Relaxed structures from a DFT study of CH3O adsorbed on Mo(110) precovered with 6.2 O per nm²

They can include metastable forms and reference structures, such as a clean host or a free molecule. Learned potentials proposed many of the starting structures, and made any amorphous part.

A slab (CH3Mo64O8), relaxed in rev-vdW-DF2 with the first 32 atoms held:
76
Lattice="10.9074 0 0 -3.6358 10.2836 0 0 0 22.5" pbc="T T F"
Mo 0 0 6
Mo 2.727 0 6
Mo 5.454 0 6
Mo 8.181 0 6
Mo -0.909 2.571 6
Mo 1.818 2.571 6
Mo 4.545 2.571 6
Mo 7.272 2.571 6
Mo -1.818 5.142 6
Mo 0.909 5.142 6
Mo 3.636 5.142 6
Mo 6.363 5.142 6
Mo -2.727 7.713 6
Mo 0 7.713 6
Mo 2.727 7.713 6
Mo 5.454 7.713 6
Mo 0.909 1.285 8.226
Mo 3.636 1.285 8.226
Mo 6.363 1.285 8.226
Mo 9.089 1.285 8.226
Mo 0 3.856 8.226
Mo 2.727 3.856 8.226
Mo 5.454 3.856 8.226
Mo 8.181 3.856 8.226
Mo -0.909 6.427 8.226
Mo 1.818 6.427 8.226
Mo 4.545 6.427 8.226
Mo 7.272 6.427 8.226
Mo -1.818 8.998 8.226
Mo 0.909 8.998 8.226
Mo 3.636 8.998 8.226
Mo 6.363 8.998 8.226
Mo 1.802 2.579 10.412
Mo 4.542 2.559 10.444
Mo 7.268 2.58 10.43
Mo 9.994 2.572 10.448
Mo -0.01 7.719 10.435
Mo 5.416 7.736 10.439
Mo 2.72 0.019 10.45
Mo 5.451 -0.001 10.486
Mo 8.161 0.005 10.487
Mo 10.896 0.009 10.49
Mo 0.903 5.124 10.49
Mo 3.632 5.133 10.494
Mo 6.353 5.141 10.491
Mo 9.083 5.147 10.515
Mo 2.685 7.704 10.453
Mo 8.167 7.724 10.5
Mo 3.534 1.343 12.586
Mo 8.959 1.392 12.64
Mo 0.907 1.274 12.668
Mo 6.285 1.401 12.69
Mo 0.08 3.809 12.695
Mo 2.812 3.826 12.7
Mo 5.571 3.867 12.69
Mo 8.265 3.86 12.719
Mo -0.912 6.457 12.689
Mo 1.645 6.512 12.667
Mo 4.467 6.508 12.669
Mo 7.063 6.551 12.692
Mo -1.833 8.947 12.655
Mo 3.625 8.934 12.687
Mo 0.858 9.023 12.678
Mo 6.282 9.035 12.703
O 4.956 0.383 13.814
O 1.466 4.835 13.828
O 4.168 4.905 13.815
O -3.202 9.954 13.833
O 4.826 10.067 13.834
O -1.249 4.817 13.864
O 6.9 4.856 13.88
O -2.251 7.323 14.053
C -2.232 7.259 15.499
H 8.354 6.255 15.805
H -1.21 7.456 15.85
H 7.986 8.026 15.88

A slab (CH3Mo64O8), relaxed in rev-vdW-DF2 with the first 32 atoms held:
76
Lattice="10.9074 0 0 -3.6358 10.2836 0 0 0 22.5" pbc="T T F"
Mo 0 0 6
Mo 2.727 0 6
Mo 5.454 0 6
Mo 8.181 0 6
Mo -0.909 2.571 6
Mo 1.818 2.571 6
Mo 4.545 2.571 6
Mo 7.272 2.571 6
Mo -1.818 5.142 6
Mo 0.909 5.142 6
Mo 3.636 5.142 6
Mo 6.363 5.142 6
Mo -2.727 7.713 6
Mo 0 7.713 6
Mo 2.727 7.713 6
Mo 5.454 7.713 6
Mo 0.909 1.285 8.226
Mo 3.636 1.285 8.226
Mo 6.363 1.285 8.226
Mo 9.089 1.285 8.226
Mo 0 3.856 8.226
Mo 2.727 3.856 8.226
Mo 5.454 3.856 8.226
Mo 8.181 3.856 8.226
Mo -0.909 6.427 8.226
Mo 1.818 6.427 8.226
Mo 4.545 6.427 8.226
Mo 7.272 6.427 8.226
Mo -1.818 8.998 8.226
Mo 0.909 8.998 8.226
Mo 3.636 8.998 8.226
Mo 6.363 8.998 8.226
Mo -0.893 2.577 10.445
Mo 1.793 2.586 10.434
Mo 4.532 2.559 10.45
Mo 7.27 2.563 10.431
Mo 0.006 7.712 10.418
Mo 5.414 7.725 10.435
Mo 2.72 -0.001 10.47
Mo 8.165 0.017 10.501
Mo 10.879 0.027 10.504
Mo -1.808 5.138 10.482
Mo 3.63 5.135 10.498
Mo 6.357 5.132 10.492
Mo 0.924 5.153 10.475
Mo 2.716 7.72 10.465
Mo 8.161 7.73 10.475
Mo 1.827 10.282 10.489
Mo 3.559 1.349 12.588
Mo 7.087 6.497 12.636
Mo -1.76 8.936 12.602
Mo 0.948 1.257 12.705
Mo 6.334 1.346 12.709
Mo 8.996 1.447 12.702
Mo 0.038 3.829 12.708
Mo 2.792 3.838 12.709
Mo 5.518 3.852 12.683
Mo 8.218 3.866 12.671
Mo -0.973 6.46 12.657
Mo 1.667 6.482 12.652
Mo 4.45 6.512 12.689
Mo 6.394 8.94 12.711
Mo 0.855 8.999 12.69
Mo 3.716 8.97 12.68
O 4.904 0.362 13.8
O -1.34 4.869 13.839
O 4.15 4.888 13.833
O 6.876 4.874 13.836
O -3.127 9.845 13.843
O 7.734 0.294 13.867
O 1.451 4.836 13.86
O -0.338 2.149 14.124
C -0.241 2.155 15.567
H -0.251 1.115 15.922
H 0.696 2.651 15.857
H 9.808 2.712 15.967

A slab (CH3Mo64O8), relaxed in rev-vdW-DF2 with the first 32 atoms held:
76
Lattice="10.9074 0 0 -3.6358 10.2836 0 0 0 22.5" pbc="T T F"
Mo 0 0 6
Mo 2.727 0 6
Mo 5.454 0 6
Mo 8.181 0 6
Mo -0.909 2.571 6
Mo 1.818 2.571 6
Mo 4.545 2.571 6
Mo 7.272 2.571 6
Mo -1.818 5.142 6
Mo 0.909 5.142 6
Mo 3.636 5.142 6
Mo 6.363 5.142 6
Mo -2.727 7.713 6
Mo 0 7.713 6
Mo 2.727 7.713 6
Mo 5.454 7.713 6
Mo 0.909 1.285 8.226
Mo 3.636 1.285 8.226
Mo 6.363 1.285 8.226
Mo 9.089 1.285 8.226
Mo 0 3.856 8.226
Mo 2.727 3.856 8.226
Mo 5.454 3.856 8.226
Mo 8.181 3.856 8.226
Mo -0.909 6.427 8.226
Mo 1.818 6.427 8.226
Mo 4.545 6.427 8.226
Mo 7.272 6.427 8.226
Mo -1.818 8.998 8.226
Mo 0.909 8.998 8.226
Mo 3.636 8.998 8.226
Mo 6.363 8.998 8.226
Mo -0.898 2.57 10.43
Mo 1.796 2.588 10.414
Mo 4.536 2.561 10.444
Mo 7.287 2.565 10.44
Mo 0.001 7.718 10.434
Mo 5.43 7.726 10.423
Mo 2.719 0.001 10.472
Mo 8.186 0.011 10.498
Mo 10.889 0.024 10.476
Mo -1.814 5.135 10.496
Mo 0.905 5.119 10.47
Mo 3.623 5.137 10.497
Mo 6.358 5.129 10.487
Mo 2.712 7.716 10.475
Mo 8.166 7.729 10.481
Mo 1.831 10.279 10.514
Mo 3.553 1.372 12.581
Mo 7.114 6.477 12.636
Mo -1.769 8.949 12.619
Mo 0.898 1.297 12.655
Mo 6.29 1.322 12.708
Mo 8.985 1.343 12.68
Mo 0.106 3.839 12.688
Mo 5.567 3.826 12.687
Mo 8.299 3.81 12.709
Mo 2.813 3.862 12.702
Mo -0.949 6.491 12.663
Mo 1.667 6.516 12.666
Mo 4.532 6.456 12.667
Mo 3.715 8.888 12.696
Mo 6.372 8.911 12.705
Mo 0.823 9.045 12.733
O 4.838 0.453 13.849
O 6.939 4.841 13.833
O -1.281 4.896 13.826
O 4.195 4.876 13.844
O -3.221 9.956 13.806
O 7.714 0.326 13.852
O 1.467 4.833 13.867
O 2.153 8.145 14.12
C 2.134 8.23 15.563
H 1.167 7.854 15.928
H 2.27 9.28 15.854
H 2.951 7.609 15.957

A slab (CH3Mo64O8), relaxed in rev-vdW-DF2 with the first 32 atoms held:
76
Lattice="10.9074 0 0 -3.6358 10.2836 0 0 0 22.5" pbc="T T F"
Mo 0 0 6
Mo 2.727 0 6
Mo 5.454 0 6
Mo 8.181 0 6
Mo -0.909 2.571 6
Mo 1.818 2.571 6
Mo 4.545 2.571 6
Mo 7.272 2.571 6
Mo -1.818 5.142 6
Mo 0.909 5.142 6
Mo 3.636 5.142 6
Mo 6.363 5.142 6
Mo -2.727 7.713 6
Mo 0 7.713 6
Mo 2.727 7.713 6
Mo 5.454 7.713 6
Mo 0.909 1.285 8.226
Mo 3.636 1.285 8.226
Mo 6.363 1.285 8.226
Mo 9.089 1.285 8.226
Mo 0 3.856 8.226
Mo 2.727 3.856 8.226
Mo 5.454 3.856 8.226
Mo 8.181 3.856 8.226
Mo -0.909 6.427 8.226
Mo 1.818 6.427 8.226
Mo 4.545 6.427 8.226
Mo 7.272 6.427 8.226
Mo -1.818 8.998 8.226
Mo 0.909 8.998 8.226
Mo 3.636 8.998 8.226
Mo 6.363 8.998 8.226
Mo -0.891 2.582 10.427
Mo 1.792 2.587 10.418
Mo 4.53 2.563 10.443
Mo 7.285 2.562 10.432
Mo -0.006 7.713 10.42
Mo 5.424 7.719 10.43
Mo 8.186 0.036 10.475
Mo 10.889 0.02 10.472
Mo 0.901 5.142 10.489
Mo 3.624 5.141 10.519
Mo 6.351 5.131 10.49
Mo 9.09 5.132 10.5
Mo 2.721 7.716 10.481
Mo 8.164 7.722 10.483
Mo -0.916 10.281 10.471
Mo 1.833 10.281 10.501
Mo 3.54 1.388 12.584
Mo 7.082 6.469 12.637
Mo -1.78 8.952 12.612
Mo 0.888 1.307 12.655
Mo 6.28 1.322 12.706
Mo 8.97 1.337 12.674
Mo 0.089 3.825 12.695
Mo 5.546 3.838 12.677
Mo 8.286 3.819 12.701
Mo 2.811 3.857 12.709
Mo -0.929 6.5 12.689
Mo 4.513 6.481 12.722
Mo 1.626 6.568 12.682
Mo 6.379 8.929 12.684
Mo 3.718 8.956 12.66
Mo 0.785 9.068 12.699
O 4.845 0.39 13.841
O 1.442 4.836 13.847
O 6.929 4.837 13.834
O -1.295 4.9 13.826
O -3.222 9.963 13.802
O 7.684 0.346 13.868
O 4.205 4.814 13.863
O 3.169 7.364 14.102
C 3.195 7.251 15.546
H 3.07 6.194 15.814
H 4.159 7.63 15.914
H 2.372 7.856 15.951
